First-principles data

We ran DFT-r2SCAN on ordered Ga0.5Al0.5N (P4/mmm) (12 GPa) (remark: without LO-TO splitting) and found that its highest zone-center phonon frequency is 718 cm-1.

When Na2HgSe2 (I4/mmm) is calculated with r2SCAN+D3(BJ) (remark: without LO-TO splitting), the highest zone-center phonon frequency is 261 cm-1.